Calculated properties

DFT (r2SCAN) predicts that Sc$_2$GaAl$_3$ (space group Fmmm) has an absorption of a small sphere in water (400 to 700 nm) of 13 μm²/μm³ and an absorption of a small sphere in water (700 to 1350 nm) of 4.9 μm²/μm³.
DFT (r2SCAN) gives Rh4AsP (space group P4/mmm) an absorption of a small sphere in water (400 to 700 nm) of 19 μm²/μm³ and an absorption of a small sphere in water (700 to 1350 nm) of 7.8 μm²/μm³.
DFT (r2SCAN) predicts that Ta$_6$C$_3$N (space group R3) has an absorption of a small sphere in water (400 to 700 nm) of 13 μm²/μm³ and an absorption of a small sphere in water (700 to 1350 nm) of 4.2 μm²/μm³.
DFT (r2SCAN) predicts that Zr5Ir6In (space group Immm) has an absorption of a small sphere in water (400 to 700 nm) of 12 μm²/μm³ and an absorption of a small sphere in water (700 to 1350 nm) of 4.3 μm²/μm³.
DFT (r2SCAN) gives Hf$_3$Rh$_2$Ga$_3$ (space group P-62m) an absorption of a small sphere in water (400 to 700 nm) of 13 μm²/μm³ and an absorption of a small sphere in water (700 to 1350 nm) of 4.2 μm²/μm³.
DFT (r2SCAN) gives Zr$_2$Pt$_2$Zn$_3$ (space group C2/m) an absorption of a small sphere in water (400 to 700 nm) of 17 μm²/μm³ and an absorption of a small sphere in water (700 to 1350 nm) of 5.4 μm²/μm³.
DFT (r2SCAN) predicts that BaSrAu2 (space group Amm2) has an absorption of a small sphere in water (400 to 700 nm) of 33 μm²/μm³ and an absorption of a small sphere in water (700 to 1350 nm) of 9.4 μm²/μm³.
DFT (r2SCAN) predicts that NdRh3B2 (space group P6/mmm, no. 191) has an absorption of a small sphere in water (400 to 700 nm) of 17 μm²/μm³ and an absorption of a small sphere in water (700 to 1350 nm) of 3.9 μm²/μm³.
DFT (r2SCAN) gives Sr$_3$Pa$_2$ZrN$_6$ (space group C2/m) an absorption of a small sphere in water (400 to 700 nm) of 9.4 μm²/μm³ and an absorption of a small sphere in water (700 to 1350 nm) of 17 μm²/μm³.
DFT (r2SCAN) predicts that Ti$_8$ON$_7$ (space group Fm-3m) has an absorption of a small sphere in water (400 to 700 nm) of 44 μm²/μm³ and an absorption of a small sphere in water (700 to 1350 nm) of 2.8 μm²/μm³.
DFT (r2SCAN) predicts that Y$_3$Au$_7$Al$_4$ (space group C2/m) has an absorption of a small sphere in water (400 to 700 nm) of 21 μm²/μm³ and an absorption of a small sphere in water (700 to 1350 nm) of 4.8 μm²/μm³.
DFT (r2SCAN) gives Ca$_7$Ni$_4$Si$_{13}$ (space group P4/m) an absorption of a small sphere in water (400 to 700 nm) of 14 μm²/μm³ and an absorption of a small sphere in water (700 to 1350 nm) of 5.2 μm²/μm³.
DFT (r2SCAN) gives Sc3PdAl12 (space group P4/mmm) an absorption of a small sphere in water (400 to 700 nm) of 11 μm²/μm³ and an absorption of a small sphere in water (700 to 1350 nm) of 3.4 μm²/μm³.
DFT (r2SCAN) gives Sc$_5$Ru$_3$ (space group P4/mmm) an absorption of a small sphere in water (400 to 700 nm) of 15 μm²/μm³ and an absorption of a small sphere in water (700 to 1350 nm) of 5.0 μm²/μm³.
DFT (r2SCAN) predicts that V2WMo2 (space group C2/m) has an absorption of a small sphere in water (400 to 700 nm) of 10 μm²/μm³ and an absorption of a small sphere in water (700 to 1350 nm) of 3.8 μm²/μm³.
DFT (r2SCAN) gives Sr$_2$NiAuP$_2$ (space group P-6m2) an absorption of a small sphere in water (400 to 700 nm) of 20 μm²/μm³ and an absorption of a small sphere in water (700 to 1350 nm) of 9.3 μm²/μm³.
DFT (r2SCAN) gives MgNiAl (space group Imma) an absorption of a small sphere in water (400 to 700 nm) of 16 μm²/μm³ and an absorption of a small sphere in water (700 to 1350 nm) of 4.9 μm²/μm³.
DFT (r2SCAN) gives Pd$_4$Au$_3$Sn$_2$ (space group C2/m) an absorption of a small sphere in water (400 to 700 nm) of 23 μm²/μm³ and an absorption of a small sphere in water (700 to 1350 nm) of 4.5 μm²/μm³.
DFT (r2SCAN) predicts that Sr$_2$Au$_3$Ga$_6$ (space group P-62m) has an absorption of a small sphere in water (400 to 700 nm) of 18 μm²/μm³ and an absorption of a small sphere in water (700 to 1350 nm) of 4.3 μm²/μm³.
DFT (r2SCAN) gives Hf$_2$TiInN (space group P4/mmm) an absorption of a small sphere in water (400 to 700 nm) of 11 μm²/μm³ and an absorption of a small sphere in water (700 to 1350 nm) of 5.6 μm²/μm³.
DFT (r2SCAN) gives Pt$_{12}$AgSb$_3$ (space group P4/mmm) an absorption of a small sphere in water (400 to 700 nm) of 9.1 μm²/μm³ and an absorption of a small sphere in water (700 to 1350 nm) of 2.9 μm²/μm³.
DFT (r2SCAN) predicts that Sc$_4$ZrRu (space group P4/mmm) has an absorption of a small sphere in water (400 to 700 nm) of 18 μm²/μm³ and an absorption of a small sphere in water (700 to 1350 nm) of 5.5 μm²/μm³.
DFT (r2SCAN) gives FeCo (space group P4mm) an absorption of a small sphere in water (400 to 700 nm) of 14 μm²/μm³ and an absorption of a small sphere in water (700 to 1350 nm) of 5.8 μm²/μm³.
DFT (r2SCAN) gives Mg$_8$NiZn$_2$ (space group C2/m) an absorption of a small sphere in water (400 to 700 nm) of 8.8 μm²/μm³ and an absorption of a small sphere in water (700 to 1350 nm) of 2.9 μm²/μm³.